- triclinic cesium rubidium bismuth hydride (CsRbBi₂H₂) in P1: HSE06 hybrid DFT (remark: doubtful: it includes the strain energy of another functional's geometry) enthalpy of mixing ΔH_mix from the C2/m end members CsBiH and RbBiH 2.906 meV atom⁻¹